formula  space group  case  functional  remark  theoretical energy gap [eV]
Cs2Se (dicesium selenide)  No. 225  -  MS0  -  2.32
AlIn2P2Sb2Ti  No. 1  -  DFT-HSE06  doubtful  1.15
BaCaTe2  R3m  on the lattice of BaSrTe2  DD-RSH-CAM  -  2.89
PbTiO3 (lead(II) titanate)  No. 62  in the unit cell of CaTiO3  DFT-HSE06  -  2.49
Fe6Ga3Al2V intermetallic  No. 71  -  DFT-r2SCAN  doubtful: it relaxed to a cell whose proportions differ from the given one's by over 8%  0.00
iron nitride (Fe3N2)  No. 139  uniaxial strain ∥ [100]: -0.75%  DFT-PBEsol  not the ground state  0.00
Mg3Au4Al  P4/mmm  -  DFT-PBEsol  -  0.00
Ag2BeGeS4  No. 82  -  rSCAN  -  1.93
AsGa4N2P  No. 160  -  HISS  -  0.00
NiAs-type ScTe  P63/mmc  -1.5% uniaxial strain along [11-20]  DFT (LDA)  -  0.00
ilmenite NiO3Ti  No. 148  -  r²SCAN+rVV10  not the ground state  2.14
In2GaAlSb4  Amm2  -  HISS+SOC  -  0.57